Calculated properties

Calculations on Ho3Y (P6_3/mmc) with GGA-PBEsol (remark: 4f moments left out) yield a net magnetic moment of 0.0 μB per atom. With vdW-DF-cx, we obtain for Mo2TeSe3 (P3m1) a volume of 21 Å³ per atom. With r2SCAN+rVV10, we obtain for In3AsS3 (Cm) a volume of 27 Å³ per atom. With Boltzmann equation in r2SCAN, with Ca's mass set to 87.6, we obtain for CaBe2As2 (P-3m1) (temperature: 300, mass of: Ca, mass: 87.6) a share of the lattice thermal conductivity that is tunnelling between modes at 300 K by the Boltzmann equation in r2SCAN, with one element's mass changed of 0.44 %, a share of the heat-carrying phonons' scattering that is by four-phonon collisions at 300 K by the Boltzmann equation in r2SCAN, with one element's mass changed of 18.5 %, a free path beyond which half of the heat is carried at 300 K by the Boltzmann equation in r2SCAN, with one element's mass changed of 42.9 nm, a lattice thermal conductivity along a at 300 K by the Boltzmann equation in r2SCAN, with one element's mass changed of 21.64 W/(m K), a lattice thermal conductivity along b at 300 K by the Boltzmann equation in r2SCAN, with one element's mass changed of 21.64 W/(m K) and a lattice thermal conductivity along c at 300 K by the Boltzmann equation in r2SCAN, with one element's mass changed of 13.69 W/(m K). With r2SCAN meta-GGA, we obtain for CaLa2Ru6P6 (Immm) a shear modulus of 67 GPa and a Young's modulus of 166 GPa. With HSE06 with spin-orbit coupling where it matters, over all directions, we obtain for ZnSb2F8 (C2/m) a mean electron effective mass of 1.25 electron masses. With r2SCAN meta-GGA, we obtain for SrCa2AlN3 (P21/c) a bulk modulus of 101 GPa. With r2SCAN+rVV10, we obtain for the (012) surface of Y2Ga (Pnma) a surface energy of 1.3 J/m². With r2SCAN meta-GGA, we obtain for Ca3RhGa3 (Imm2) a bulk modulus of 46 GPa. Calculations on CdIn2Se4 (I-42m) with AMSET without the carriers' screening of phonons (r2SCAN's bands fitted to HSE06's, with spin-orbit coupling) yield a share of polar phonons in the pure crystal's scattering of holes at 600 K of 93 %, a ratio of the best axis's peak power factor with holes at 600 K by AMSET to the worst axis's at that doping of 1.3, a peak power factor with holes at 600 K by AMSET along the best axis of 9.3 μW/(cm K²), a conductivity with 10¹⁹ holes per cm³ at 600 K by AMSET of 15 S/cm and a mobility with 10¹⁹ holes per cm³ at 600 K by AMSET of 9 cm²/(V s). Calculations on Rb3CuTe2 (R-3c) with HSE06 with spin-orbit coupling, on the junction's k-mesh yield a theoretical band gap of the junction's crystal, with spin-orbit coupling of 2.62 eV. With r2SCAN meta-GGA, we obtain for Ag3AsSe4 (Pmn21) a shear modulus of 11 GPa and a Young's modulus of 30 GPa. With HSE06 hybrid DFT, we obtain for Ti4Al2CO (P-3m1) a largest atomic moment of 0.07 μB and a magnetisation of 0.03 T. With r2SCAN meta-GGA, we obtain for GdZrB4 (P6/mmm) a shear modulus of 193 GPa and a Young's modulus of 437 GPa. With r2SCAN meta-GGA, we obtain for ThCr2Si2-type LaCo2Si2 a largest atomic moment of 0.77 μB, a magnetisation of 0.00 T, a size of the spin polarisation at Fermi level of 0.00 % and a lead of parallel spins over the best other order of -12 meV per magnetic atom. With r2SCAN meta-GGA, we obtain for La5AsTe4 (Immm) a net magnetic moment of 0.0 μB per atom. Calculations on the (001) surface of Zr2TcIn (P4/mmm) with r2SCAN meta-GGA yield a surface energy of 1.4 J/m². Calculations on Be2GeSiP4 (I-4) with HSE06 hybrid DFT yield a net magnetic moment of 0.0 μB per atom. Calculations on SrAs2O6 (P6_3/mcm) with HSE06 hybrid DFT yield a theoretical band gap of 5.7 eV. Calculations on Zn3BeS4 (R3m) with ensemble Monte Carlo (on r2SCAN's valleys corrected by HSE06) yield a mean velocity of electrons over their first 50 nm at 100 kV/cm of 1.73 10⁷ cm/s and a drift velocity of electrons at 100 kV/cm of 1.50 10⁷ cm/s. Calculations on Y3Se4 (C2/m) with r2SCAN+rVV10, for the best-conducting or the mean polarisation yield an energy of the lowest plasmon for the best-conducting or the mean polarisation of 1.39 eV. Calculations on ZrCuCd2 (I4/mmm) with r2SCAN meta-GGA yield a density of 8.48 g/cm³, an energy above competing phases of 4 meV/atom, a cohesive energy of 3.08 eV/atom and a states at Fermi level of 0.43 per eV per atom. Calculations on MnTa2S4 (P-3m1) with r2SCAN+rVV10, with independent particles yield a film's extinction coefficient k at 365 nm of 1.61 and a film's refractive index n at 365 nm of 3.34. Calculations on Mg3ZnSe4 (Pmn2_1) with r2SCANh yield a theoretical least direct gap of 3.53 eV, a theoretical band gap with spin-orbit coupling of 3.42 eV, a density of 3.72 g/cm³ and an energy above competing phases of 10 meV/atom. Calculations on the (131) surface of Y6CN2 (C2/m) with r2SCAN meta-GGA yield a work function of 2.5 eV. With HSE06 with spin-orbit coupling where it matters, averaged at 300 K, over all directions, we obtain for Rb2P3 (Fmmm) a mean hole mass in HSE06 of 0.80 mₑ. With r2SCAN+rVV10, we obtain for RbAg3Te2 (P-1) a formation energy of -0.5 eV per atom. Calculations on CaMn2As2 (P-3m1) with r2SCAN meta-GGA yield a mean linear thermal expansion at 300 K in the full quasi-harmonic approximation by r2SCAN of 13.5 10⁻⁶/K and a share of the positive part of the expansion at 300 K that modes with a negative Grüneisen parameter cancel, by r2SCAN of 0.00 %. With r2SCAN meta-GGA, we obtain for the (201) surface of CaAgGa6 (P4/mmm) a surface energy of 0.8 J/m². Calculations on CdZnSn2Sb4 (I-4) with Meep, on r2SCAN+rVV10 with the gap of HSE06 yield a wire-grid extinction ratio at 193 nm of 12.6 dB and a wire-grid transmittance at 193 nm of 30 %. Calculations on La3HfPd12 (Im-3m) with r2SCAN meta-GGA yield a volume of 18 Å³ per atom. With r2SCAN meta-GGA, we obtain for HoMn2Si2 (I4/mmm) a bulk modulus of 132 GPa.